Calculated properties

Compound & Space group & System & Theory & Remark & Result \\
\hline
NbHf$_{2}$VC$_{4}$ & No. 47 & (001) plane strained biaxially by -3% & MACE-MPA-0 (machine-learned potential) & - & energy relative to the unstrained cell 39.24 meV/atom; mean in-plane stress, positive in tension -19.11 GPa \\
SnGeSi & No. 164 & -2.25% uniaxial strain parallel to [11$\bar{2}$0] & PET-OMAD-S (machine-learned potential) & - & energy relative to the unstrained cell 3.330 meV/atom; uniaxial stress, positive in tension -1.884 GPa \\
NbTaK$_{2}$O$_{6}$ & No. 160 & +4.5% biaxial strain in (0001), no Poisson relaxation & PBE & - & energy relative to the unstrained cell 40.02 meV/atom; mean in-plane stress, positive in tension 9.617 GPa \\
Mo$_{3}$WS$_{8}$ & No. 187 & (0001) plane strained biaxially by -1.6% & GFN1-xTB (tight binding) & doubtful: it relaxed to a cell whose proportions differ from the given one's by over 8% & energy relative to the unstrained cell 5.721 meV/atom; mean in-plane stress, positive in tension -3.385 GPa \\
Rh$_{2}$CaO$_{4}$ & No. 227 & +4.5% [111] uniaxial strain, lateral dimensions fixed & SevenNet-l3i5 (machine-learned potential) & - & energy relative to the unstrained cell 18.26 meV/atom; uniaxial stress, positive in tension 9.793 GPa \\
Co3Zn2O8 & P63mc & -0.5% biaxial strain in the (0001) plane & SevenNet-0+D3(BJ) (machine-learned potential) & - & energy relative to the unstrained cell 0.283 meV/atom; mean in-plane stress, positive in tension -0.958 GPa \\
Al$_{2}$GaAs$_{3}$ & No. 156 & (0001) plane strained biaxially by +0.5% & GFN1-xTB (tight binding) & - & energy relative to the unstrained cell 0.428 meV/atom; mean in-plane stress, positive in tension 0.616 GPa \\
ZrHf$_{2}$S$_{2}$Se$_{4}$ & - & nanosheet, +0.75% in-plane uniaxial strain perpendicular to the shortest lattice vector & CHGNet 0.3.0 (machine-learned potential) & - & energy relative to the unstrained cell 0.175 meV/atom; uniaxial stress, positive in tension 0.198 N/m \\
In$_{2}$Cu$_{3}$ScO$_{6}$ & No. 12 & (001) plane strained biaxially by +0.8% & PET-OMat-S (machine-learned potential) & - & energy relative to the unstrained cell 0.976 meV/atom; mean in-plane stress, positive in tension 1.390 GPa \\
cubic rubidium silicofluoride & - & +1% uniaxial strain parallel to [001] & PBEsol & - & energy relative to the unstrained cell 0.236 meV/atom; uniaxial stress, positive in tension 0.238 GPa \\
Al$_{3}$GaP$_{3}$As & No. 8 & +2% biaxial strain in (001), no Poisson relaxation & PET-MAD-S 1.6+D3(BJ) (machine-learned potential) & - & energy relative to the unstrained cell 9.294 meV/atom; mean in-plane stress, positive in tension 3.421 GPa \\
marcasite-type iron diselenide & No. 58 & (010) plane strained biaxially by +2% & PBE & - & energy relative to the unstrained cell 11.36 meV/atom; mean in-plane stress, positive in tension 5.354 GPa \\
Zr$_{2}$HfSr$_{3}$O$_{9}$ & No. 123 & +2% [001] uniaxial strain, lateral dimensions fixed & PET-OMat-S (machine-learned potential) & - & energy relative to the unstrained cell 5.297 meV/atom; uniaxial stress, positive in tension 5.689 GPa \\
HfSiO$_{4}$ (hafnium(IV) silicate) & No. 141 & shear strain of +1.5% between the [110] and [001] directions & PBEsol & - & energy relative to the unstrained cell 0.849 meV/atom; shear stress 1.683 GPa \\
HgCd$_{5}$Se$_{3}$Te$_{3}$ & No. 8 & +0.5% uniaxial strain parallel to [100] & Stillinger-Weber (force field) & - & energy relative to the unstrained cell 0.142 meV/atom; uniaxial stress, positive in tension 0.303 GPa \\
MgCaGe & No. 216 & (111) plane strained biaxially by -3% & PBE & - & energy relative to the unstrained cell 12.30 meV/atom; mean in-plane stress, positive in tension -2.577 GPa \\
SiGe$_{7}$ & No. 25 & (001) plane strained biaxially by +0.5% & GFN1-xTB (tight binding) & - & energy relative to the unstrained cell 0.387 meV/atom; mean in-plane stress, positive in tension 0.576 GPa \\
AlInSc$_{5}$N$_{7}$ & No. 8 & (001) plane strained biaxially by -1.6% & PET-OMat-S (machine-learned potential) & - & energy relative to the unstrained cell 8.117 meV/atom; mean in-plane stress, positive in tension -7.307 GPa \\
W2TeO9 & Cmmm & -3.6% uniaxial strain along [001], other dimensions held & PBEsol & - & energy relative to the unstrained cell 39.84 meV/atom; uniaxial stress, positive in tension -24.92 GPa \\
CdZn4S5 & P3m1 & +2% biaxial strain in the (0001) plane & Stillinger-Weber (force field) & - & energy relative to the unstrained cell 7.104 meV/atom; mean in-plane stress, positive in tension 2.834 GPa \\
Rb2Se3 & Cmc21 & -2.25% uniaxial strain along [010] & vdW-DF-C09 & - & energy relative to the unstrained cell 1.256 meV/atom; uniaxial stress, positive in tension -0.574 GPa \\
AlSc$_{3}$N$_{4}$ & No. 65 & +1% uniaxial strain parallel to [001] & PBEsol & - & energy relative to the unstrained cell 1.284 meV/atom; uniaxial stress, positive in tension 3.901 GPa \\
In$_{4}$PAsSb$_{2}$ & No. 156 & (0001) plane strained biaxially by -2.25% & MACE-MPA-0+D3(BJ) (machine-learned potential) & - & energy relative to the unstrained cell 9.651 meV/atom; mean in-plane stress, positive in tension -2.268 GPa \\
cubic aluminum monophosphide & - & (001) plane strained biaxially by +2.25% & PET-OMAD-S (machine-learned potential) & - & energy relative to the unstrained cell 7.239 meV/atom; mean in-plane stress, positive in tension 2.491 GPa \\
SrPbTi2O6 & I-42m & +1.5% biaxial strain in the (110) plane & PBE & - & energy relative to the unstrained cell 4.996 meV/atom; mean in-plane stress, positive in tension 4.472 GPa \\
Sn$_{3}$HfS$_{8}$ & No. 12 & +1.5% biaxial strain in (100), no Poisson relaxation & MACE-MPA-0+D3(BJ) (machine-learned potential) & - & energy relative to the unstrained cell 5.537 meV/atom; mean in-plane stress, positive in tension 2.566 GPa \\
W$_{2}$Nb$_{2}$S$_{7}$Se & No. 156 & +3% uniaxial strain parallel to [1$\bar{1}$00] & PBE+D3(BJ) & - & energy relative to the unstrained cell 9.006 meV/atom; uniaxial stress, positive in tension 5.419 GPa \\
cubic tungstia & - & (111) plane strained biaxially by +1.6% & PBEsol & - & energy relative to the unstrained cell 6.107 meV/atom; mean in-plane stress, positive in tension 4.751 GPa \\
Ta$_{2}$LuScO$_{8}$ & No. 3 & +1.5% uniaxial strain parallel to [001] & PET-OMat-S (machine-learned potential) & - & energy relative to the unstrained cell 1.841 meV/atom; uniaxial stress, positive in tension 3.188 GPa \\
Mo$_{3}$W & No. 12 & (010) plane strained biaxially by -1.5% & EAM (force field) & - & energy relative to the unstrained cell 11.33 meV/atom; mean in-plane stress, positive in tension -7.873 GPa \\
Au$_{4}$N$_{3}$Br$_{2}$Cl & No. 5 & +1.5% uniaxial strain parallel to [100] & PBE & - & energy relative to the unstrained cell 0.664 meV/atom; uniaxial stress, positive in tension 0.721 GPa \\
TiCsBr$_{3}$ & No. 194 & (0001) plane strained biaxially by +3% & PET-OMat-S (machine-learned potential) & - & energy relative to the unstrained cell 4.011 meV/atom; mean in-plane stress, positive in tension 0.593 GPa \\